CsNaRh4As4 [P4/mmm] by r2SCAN => modulus of elasticity in shear 19 GPa, E 50 GPa
tetragonal Ag3Mg2 [P42/m, #84] by r2SCAN => net magnetic moment μ 0.00 Bohr magnetons per atom
cubic RhSi2Tc [Fm-3m, #225] by r2SCAN => E_form -0.61 eV/atom
tetragonal Ba2P4Si [I-42d, #122] by r²SCAN+rVV10 => theoretical Eg 1.08 eV